When GaP0.25Sb0.75/In0.125Al0.875As0.0625P0.9375 on In0.176Ga0.824As(110) is calculated with HSE06 with spin–orbit coupling, the conduction band offset of the second layer with respect to the first layer is -0.0737 eV, the valence band offset of the first layer with respect to the second layer is 1.52 eV, the theoretical E_g(first layer) is 0.508 eV and the theoretical E_g(second layer) is 1.96 eV. When a TiSi2(001) (Fddd)/SrSnO3(010) stack is calculated with r2SCAN+rVV10 (remark: this method failed a lab check: work of separation), the work of separation W_sep is 2.31 J m-2.